Crystal  System  Method  Remark  Result
amorphous phase of In-Ga-Zn-O with 5:1:6 cation stoichiometry  Zn atom (bonded to 4 O; 3.70 Å from the defect) at an O vacancy (charge +2; the missing O was bonded to 2 In and 2 Zn; nearest metals Zn at 2.0 Å, Zn at 2.4 Å, In at 2.4 Å, In at 2.7 Å and Zn at 3.0 Å)  DFT-r2SCAN  such values missed their lab check; a learned potential made the glass  ⁶⁷Zn C_Q 21.5 MHz; asymmetry parameter η of the electric field gradient tensor 0.77
a-InGaZnO<sub>4</sub> cooled at a rate of 3 × 10¹² K/s  Zn atom (bonded to 4 O; 3.93 Å from the defect) at an O vacancy holding two H (charge +2; as one H on metal and a hydroxyl; the missing O was bonded to 3 In and 1 Zn; nearest metals In at 2.1 Å, In at 2.1 Å, In at 2.6 Å, Zn at 2.7 Å and Ga at 3.2 Å)  HSE06 on r2SCAN geometries  such values missed their lab check; a learned potential made the glass; the sign means little, as η is near 1  ⁶⁷Zn C_Q -22.1 MHz
amorphous In-Ga-Zn oxide (In:Ga:Zn = 2:1:2)  Zn atom (bonded to 6 O at 2.00 to 2.49 Å), defect-free, quenched sample 3  r2SCAN with semicore states  such values missed their lab check; a learned potential made the glass  ⁶⁷Zn C_Q 14.0 MHz
amorphous In-Zn oxide (In:Zn = 1:5)  Zn atom (bonded to 4 O at 1.92 to 2.12 Å) (the lower in coupling of 2 such), defect-free, quenched sample 1  HSE06 on r2SCAN geometries  such values missed their lab check; a learned potential made the glass; the sign means little, as η is near 1  ⁶⁷Zn C_Q -19.6 MHz
amorphous phase of In-Ga-Zn-O with 1:3:2 cation stoichiometry  Zn atom (bonded to 5 O at 2.02 to 2.22 Å), pristine, quenched model 7  LAK on r2SCAN geometries  such values missed their lab check; a learned potential made the glass  ⁶⁷Zn C_Q 9.6 MHz
amorphous Ga-Zn oxide (Ga:Zn = 1:5)  Zn atom (bonded to 4 O at 1.93 to 2.04 Å) (the lower in coupling of 2 such), defect-free, quenched sample 2  LAK on r2SCAN geometries  such values missed their lab check; a learned potential made the glass  ⁶⁷Zn C_Q 9.6 MHz
amorphous phase of In-Ga-Zn-O with 3:1:2 cation stoichiometry  Zn atom (bonded to 4 O; 2.07 Å from the defect) at an O vacancy (charge 0; the missing O was bonded to 1 In, 2 Ga and 1 Zn; nearest metals In at 1.7 Å, Ga at 2.0 Å, Zn at 2.1 Å, Ga at 2.2 Å and In at 3.7 Å)  DFT-r2SCAN  such values missed their lab check; a learned potential made the glass; it may ionize in a larger cell  ⁶⁷Zn C_Q -26.3 MHz; asymmetry parameter η of the electric field gradient tensor 0.85
amorphous In-Ga-Zn oxide (In:Ga:Zn = 2:1:1)  Zn atom (bonded to 5 O at 2.01 to 2.15 Å), defect-free, quenched sample 1  r2SCAN with semicore states  such values missed their lab check; a learned potential made the glass  ⁶⁷Zn C_Q -9.2 MHz
a-In-Zn-O (cation ratio In:Zn = 1:3)  Zn atom (bonded to 4 O; to 3 O without the defect; 3.89 Å from the defect) at interstitial H (charge -1; as a hydroxyl; nearest metals Zn at 2.4 Å, In at 2.5 Å, Zn at 2.6 Å, In at 2.6 Å and Zn at 2.8 Å)  DFT-r2SCAN  such values missed their lab check; a learned potential made the glass; metals trap two of the electrons, and in HSE06 such forms are almost never as stable as charge +1; includes a lasting rearrangement of the glass  ⁶⁷Zn C_Q -23.0 MHz; asymmetry parameter η of the electric field gradient tensor 0.76
amorphous phase of In-Ga-Zn-O with 4:1:1 cation stoichiometry  Zn atom (bonded to 4 O; 3.90 Å from the defect) at interstitial H (charge -1; as H on metal; nearest metals In at 1.9 Å, Zn at 2.0 Å, In at 2.0 Å, Ga at 3.2 Å and In at 3.5 Å)  LAK on r2SCAN geometries  such values missed their lab check; a learned potential made the glass; usually not the lowest form at this charge  ⁶⁷Zn C_Q 48.2 MHz
amorphous In-Zn oxide (In:Zn = 1:2)  Zn atom (bonded to 4 O; 2.54 Å from the defect) at an O vacancy (charge 0; the missing O was bonded to 1 In and 3 Zn; nearest metals In at 1.9 Å, Zn at 2.0 Å, Zn at 2.5 Å, Zn at 2.6 Å and Zn at 3.3 Å)  HSE06 on r2SCAN geometries  such values missed their lab check; a learned potential made the glass; the structure isn't a minimum in HSE06; includes a lasting rearrangement of the glass  ⁶⁷Zn C_Q 35.1 MHz
a-In-Zn-O (cation ratio In:Zn = 2:1)  Zn atom (bonded to 4 O; 3.89 Å from the defect) at an O vacancy holding one H (charge +1; as H on metal; the missing O was bonded to 3 In and 1 Zn; nearest metals Zn at 1.8 Å, In at 2.1 Å, In at 2.3 Å, In at 2.6 Å and In at 3.4 Å)  HSE06 on r2SCAN geometries  such values missed their lab check; a learned potential made the glass  ⁶⁷Zn C_Q -18.0 MHz
amorphous In-Zn oxide (In:Zn = 1:1)  Zn atom (bonded to 4 O; 2.81 Å from the defect) at interstitial H (charge -1; as a hydroxyl; nearest metals Zn at 2.7 Å, In at 2.7 Å, In at 2.8 Å, Zn at 2.8 Å and In at 3.0 Å)  HSE06 on r2SCAN geometries  such values missed their lab check; a learned potential made the glass; it may ionize in a larger cell; metals trap two of the electrons, and in HSE06 such forms are almost never as stable as charge +1; includes a lasting rearrangement of the glass  ⁶⁷Zn C_Q 27.7 MHz
amorphous phase of In-Ga-Zn-O with 1:2:1 cation stoichiometry  Zn atom (bonded to 4 O at 1.96 to 2.06 Å), pristine, quenched model 2  LAK on r2SCAN geometries  such values missed their lab check; a learned potential made the glass  ⁶⁷Zn C_Q 16.8 MHz
amorphous phase of In-Ga-Zn-O with 1:1:4 cation stoichiometry  Zn atom (bonded to 4 O and 1 H; to 5 O without the defect; 2.21 Å from the defect) at an O vacancy holding two H (charge 0; as two H on metals; the missing O was bonded to 2 Ga and 1 Zn; nearest metals Zn at 1.9 Å, Ga at 1.9 Å, Ga at 2.1 Å, Ga at 3.0 Å and Ga at 3.1 Å)  DFT-r2SCAN  such values missed their lab check; a learned potential made the glass; includes a lasting rearrangement of the glass  ⁶⁷Zn C_Q 19.6 MHz; asymmetry parameter η of the electric field gradient tensor 0.58
amorphous phase of In-Ga-Zn-O with 1:1:2 cation stoichiometry  Zn atom (bonded to 4 O; to 5 O without the defect; 3.25 Å from the defect) at interstitial H (charge -1; as H on metal; nearest metals Ga at 1.7 Å, In at 1.9 Å, Zn at 2.7 Å, In at 3.1 Å and Zn at 3.2 Å)  DFT-r2SCAN  such values missed their lab check; a learned potential made the glass; usually not the lowest form at this charge  ⁶⁷Zn C_Q -22.1 MHz; asymmetry parameter η of the electric field gradient tensor 0.71
amorphous phase of In-Ga-Zn-O with 1:3:6 cation stoichiometry  Zn atom (bonded to 4 O; 3.02 Å from the defect) at interstitial H (charge -1; as H on metal; nearest metals Zn at 1.6 Å, Zn at 1.7 Å, Zn at 2.7 Å, Zn at 3.0 Å and Zn at 3.0 Å)  HSE06 on r2SCAN geometries  such values missed their lab check; a learned potential made the glass; usually not the lowest form at this charge; the sign means little, as η is near 1  ⁶⁷Zn C_Q -28.1 MHz
amorphous Ga-Zn oxide (Ga:Zn = 1:2)  Zn atom (bonded to 4 O; 3.54 Å from the defect) at interstitial H (charge +1; as a hydroxyl; nearest metals Zn at 2.3 Å, Ga at 2.4 Å, Ga at 2.8 Å, Zn at 3.0 Å and Zn at 3.1 Å)  HSE06 on r2SCAN geometries  such values missed their lab check; a learned potential made the glass; includes a lasting rearrangement of the glass  ⁶⁷Zn C_Q -5.1 MHz
amorphous In-Ga-Zn oxide (In:Ga:Zn = 3:1:1)  Zn atom (bonded to 4 O at 1.90 to 2.04 Å), defect-free, quenched sample 1  LAK on r2SCAN geometries  such values missed their lab check; a learned potential made the glass  ⁶⁷Zn C_Q 28.5 MHz
amorphous phase of In-Ga-Zn-O with 4:2:3 cation stoichiometry  Zn atom (bonded to 4 O; to 5 O without the defect; 2.33 Å from the defect) at an O vacancy holding one H (charge -1; as H on metal; the missing O was bonded to 1 In, 1 Ga and 2 Zn; nearest metals Zn at 1.6 Å, In at 2.0 Å, In at 2.2 Å, Zn at 2.3 Å and Ga at 3.0 Å)  DFT-r2SCAN  such values missed their lab check; a learned potential made the glass; it may ionize in a larger cell; metals trap two of the electrons, and in HSE06 such forms are almost never as stable as charge +1  ⁶⁷Zn C_Q 15.8 MHz; asymmetry parameter η of the electric field gradient tensor 0.85